Simulation summary

| Compound | Space group | Functional | Theoretical extension of empty surface states into the gap from the conduction band edge [eV] | Theoretical in-gap extent of occupied surface states above the bulk VBM [eV] | Theoretical total extent of surface states into the band gap [eV] |
|---|---|---|---|---|---|
| trigonal Ba₃Mg₆Bi₅Sb | P31m, trigonal | a search for surface states (r²SCAN) | 0.00 | 0.00 | 0.00 |